When a surface Ir atom (bonded to 9 Ir, and to W of the adsorbate; level with the adsorbate-free surface's top heavy atom) beside the adsorbed product of the step W(CO)6 → W(CO)5* + CO* on bare Ir(111) (coverage 0.98 per nm²) is calculated with r²SCAN on r²SCAN+rVV10 geometries (remark: the product may have lower forms), the ground-state QTAIM charge of Ir is -0.24 e and the QTAIM charge of Ir in the presence of the core hole, including the hole's charge is -0.38 e.